Simulation summary

orthorhombic CsAlSeS (space group Ama2) (ε = +1% along [001], all other strain components zero) was studied in HSE06, where its calculated Eg equals 3.9 eV.
RuPd5 (space group P-62m) (+1.5% uniaxial strain along [11-20]) was studied in r2SCAN+rVV10, where its calculated Eg equals 0.0 eV.
rhombohedral Cd3HgTe4 (space group R3m) (ε = +2.25% along [1-100], all other strain components zero) was studied in rSCAN, where its calculated Eg equals 0.4 eV. As measured, Cd0.75Hg0.25Te (alloy, F-43m) has an optical gap of 1.15 eV (film, electrodeposited as x = 0.72, annealed at 300 C with Hg loss, optical absorption).
monoclinic Mg2SeS3 (space group Pm) was studied in HSE06, where its calculated Eg equals 1.7 eV.
tetragonal Zn2GeSiN4 (space group I-42m) (ε_[001] = -2%, uniaxial) was studied in evGW0@r2SCAN, where its calculated Eg equals 3.6 eV.
Within HSE06, alpha-molybdenum ditelluride (P = 3 GPa) is found to have a calculated Eg of 1.0 eV. In experiments on MoTe2 (2H, P63/mmc) at ambient pressure, the band gap is 1.0 eV (bulk, indirect).
Within r2SCAN+SOC, HfNbIn (space group I4mm) is found to have a calculated Eg of 0.0 eV.
Within BLYP, tetragonal Ag4TiTe4 (space group I-42m) (-3% isotropic strain within the (110) plane) is found to have a calculated Eg of 0.8 eV.